1. SnGe2SeTe2(010) in No. 156, slab thickness = 8.5 Å: DFT (PBE) EA 4.0 eV
2. wurtzite cadmium sulfide(10-10), slab thickness = 3.6 Å: DFT (PBEsol) EA 3.8 eV; vs observed: CdS (P63mc): electron affinity 4.5 eV (n-type)